DFT results

Within hybrid DFT (HSE06), In4GaPAs4 [Imm2, orthorhombic] (-2.4% uniaxial strain parallel to [010]) is found to have a theoretical lowest direct band-gap energy E_dir of 0.569 eV, an elastic strain energy of 4.496 meV atom⁻¹ and a longitudinal stress in uniaxial tension (+) or compression (−) of -2.260 GPa.
Rb2TiBr4Cl2 [I4/mmm, tetragonal] was studied in DFT (r2SCAN) (remark: doubtful), where its electron band mass equals 2.08 m_e.